First-principles data

evGW0 from r²SCAN gives WSi₂N₄ in R3m a least direct gap by evGW0 of 3.18 eV.
evGW0 from PBE gives chalcopyrite CdSiP₂ a least direct gap by evGW0 of 2.10 eV. Experiment gives it a smallest direct gap of 2.65 eV (chalcopyrite, 293 K, thermoreflectance).